Simulation summary

Task: estimate the DFT-r2SCAN result for Ir substituting for Ti in BaTiO3 (Amm2) (1 in 6).
Answer: ΔE_sub 7.95 eV

Q: What does DFT-r2SCAN give for a Ti(Al) center in orthorhombic AlYO₃ (Pnma) (substituted fraction x = 1/8)?
A: The ΔE_sub is 0.94 eV.